Calculated properties

According to LDA (VWN), Au3Mn2 [I4/mmm] (remark: not the ground state) has a density of states within about 0.2 eV of the Fermi level of 0.496 states/eV per atom, a spin polarisation near the Fermi level of -33.61 % and a largest spin moment on one atom of 3.772 μB.

According to SCAN+rVV10, ScPt2Zn [I4/mmm] (-2.25% uniaxial strain along [100], other dimensions held) has a density of states within about 0.2 eV of the Fermi level of 0.276 states/eV per atom, a mean Fermi velocity of 8.136 10⁵ m/s, an energy relative to the unstrained cell of 7.146 meV/atom and a uniaxial stress, positive in tension of -6.408 GPa.

At the GAM level, Sn4Si3C [P3m1] (+2.25% biaxial strain in the (0001) plane) shows a density of states within about 0.2 eV of the Fermi level of 0.089 states/eV per atom, an energy relative to the unstrained cell of 10.21 meV/atom and a mean in-plane stress, positive in tension of 2.945 GPa.

According to HSE12s+SOC, SrInAlGe2 [P3m1] has a density of states within about 0.2 eV of the Fermi level of 0.063 states/eV per atom.

At the SCAN+rVV10 level, Hf2O [Pnnm] shows a density of states within about 0.2 eV of the Fermi level of 0.283 states/eV per atom.

According to HSE12, Pt2Si [I4/mmm] (-2.4% biaxial strain in the (100) plane) has a density of states within about 0.2 eV of the Fermi level of 0.212 states/eV per atom, a mean Fermi velocity of 11.77 10⁵ m/s, an energy relative to the unstrained cell of 18.00 meV/atom and a mean in-plane stress, positive in tension of -7.661 GPa.

According to MS2, BaHgGa2Al [I-4m2] has a density of states within about 0.2 eV of the Fermi level of 0.300 states/eV per atom.

At the rMS-RPBEl level, PdF3 [R-3c] shows a density of states within about 0.2 eV of the Fermi level of 0.494 states/eV per atom.